First-principles data

rhombohedral gadolinium chromium borate / r2SCAN+U / gap slope with pressure 21.9 meV/GPa / calculated gap slope with log volume -4.02 eV / calculated least direct gap slope with log volume -4.39 eV / log moment slope with log volume 0.09 / hydrostatic bulk modulus 183 GPa
Zr3O3N2 in Cmcm / DFT (r2SCAN) / gap slope with pressure 6.8 meV/GPa / calculated gap slope with log volume -1.24 eV / calculated least direct gap slope with log volume -1.93 eV / hydrostatic bulk modulus 183 GPa
RhNiSr2O6 in I4/m, tetragonal / r2SCAN+U / gap slope with pressure -9.9 meV/GPa / calculated gap slope with log volume 1.47 eV / calculated least direct gap slope with log volume 1.51 eV / log moment slope with log volume 0.23 / hydrostatic bulk modulus 148 GPa
GaInZnSe2S2 in P1, triclinic / DFT (r2SCAN) / gap slope with pressure 71.6 meV/GPa / calculated gap slope with log volume -2.95 eV / calculated least direct gap slope with log volume -2.95 eV / hydrostatic bulk modulus 41.2 GPa